Ba2Sb3 in Immm, No. 71 was studied in r²SCAN+rVV10, where its interband part of Im ε(ω) at a photon energy of 3 eV equals 11 and its interband part of Im ε(ω) at a photon energy of 5 eV equals 6.5.
Y4Ru3Cu in P4/mmm was studied in r2SCAN, where its interband part of Im ε(ω) at a photon energy of 3 eV equals 10 and its interband part of Im ε(ω) at a photon energy of 5 eV equals 9.7.
RuIr2Te6 in C2/m was studied in r2SCAN, where its interband part of Im ε(ω) at a photon energy of 3 eV equals 21 and its interband part of Im ε(ω) at a photon energy of 5 eV equals 8.4.
Pd8Ba2P in Amm2, No. 38 was studied in r2SCAN, where its interband part of Im ε(ω) at a photon energy of 3 eV equals 10 and its interband part of Im ε(ω) at a photon energy of 5 eV equals 5.0.
Within r2SCAN, Pd3Rh2Ti3 in P-62m, No. 189 is found to have an interband part of Im ε(ω) at a photon energy of 0.5 eV of 68, an interband part of Im ε(ω) at a photon energy of 0.75 eV of 75, an interband part of Im ε(ω) at a photon energy of 1 eV of 48, an interband part of Im ε(ω) at a photon energy of 1.25 eV of 30, an interband part of Im ε(ω) at a photon energy of 1.5 eV of 26 and an interband part of Im ε(ω) at a photon energy of 2 eV of 21.
Within r2SCAN, Ga3Cu4Mg2 in Cmce, No. 64 is found to have an interband part of Im ε(ω) at a photon energy of 0.5 eV of 101, an interband part of Im ε(ω) at a photon energy of 0.75 eV of 59, an interband part of Im ε(ω) at a photon energy of 1 eV of 46, an interband part of Im ε(ω) at a photon energy of 1.25 eV of 37, an interband part of Im ε(ω) at a photon energy of 1.5 eV of 26 and an interband part of Im ε(ω) at a photon energy of 2 eV of 17.
Y3Pd2Ag in P4/mmm was studied in r2SCAN, where its interband part of Im ε(ω) at a photon energy of 0.5 eV equals 45, its interband part of Im ε(ω) at a photon energy of 0.75 eV equals 20, its interband part of Im ε(ω) at a photon energy of 1 eV equals 12, its interband part of Im ε(ω) at a photon energy of 1.25 eV equals 11, its interband part of Im ε(ω) at a photon energy of 1.5 eV equals 9.1 and its interband part of Im ε(ω) at a photon energy of 2 eV equals 6.5.
Within r2SCAN, Ir3Ge2 in Cmcm, No. 63 is found to have an interband part of Im ε(ω) at a photon energy of 0.5 eV of 12, an interband part of Im ε(ω) at a photon energy of 0.75 eV of 16, an interband part of Im ε(ω) at a photon energy of 1 eV of 27, an interband part of Im ε(ω) at a photon energy of 1.25 eV of 24, an interband part of Im ε(ω) at a photon energy of 1.5 eV of 21 and an interband part of Im ε(ω) at a photon energy of 2 eV of 20.
Within r2SCAN, GaPt2ScCa in I-4m2, No. 119 is found to have an interband part of Im ε(ω) at a photon energy of 0.5 eV of 54, an interband part of Im ε(ω) at a photon energy of 0.75 eV of 25, an interband part of Im ε(ω) at a photon energy of 1 eV of 20, an interband part of Im ε(ω) at a photon energy of 1.25 eV of 24, an interband part of Im ε(ω) at a photon energy of 1.5 eV of 15 and an interband part of Im ε(ω) at a photon energy of 2 eV of 11.
Ga2Au4Cu3 in C2/m, No. 12 was studied in r2SCAN, where its interband part of Im ε(ω) at a photon energy of 3 eV equals 8.8 and its interband part of Im ε(ω) at a photon energy of 5 eV equals 6.1.
Rh6HfY5 in Immm, No. 71 was studied in r2SCAN, where its interband part of Im ε(ω) at a photon energy of 3 eV equals 8.6 and its interband part of Im ε(ω) at a photon energy of 5 eV equals 9.0.
Within r2SCAN, AlIn2Ti3 in P4/mmm, No. 123 is found to have an interband part of Im ε(ω) at a photon energy of 0.5 eV of 60, an interband part of Im ε(ω) at a photon energy of 0.75 eV of 35, an interband part of Im ε(ω) at a photon energy of 1 eV of 36, an interband part of Im ε(ω) at a photon energy of 1.25 eV of 24, an interband part of Im ε(ω) at a photon energy of 1.5 eV of 22 and an interband part of Im ε(ω) at a photon energy of 2 eV of 18.